First-principles data

Cl at the [1-10]-tilt Σ11 (332) symmetric grain boundary in fcc Cu, replacing Cu, 0.83 solute atoms per nm²
functional: r2SCAN meta-GGA
shortest Cl-Cu distance: 2.47 Å
Bader charge of the Cl solute: -0.60 e
expansion normal to the boundary, relative to the clean one: 0.06 Å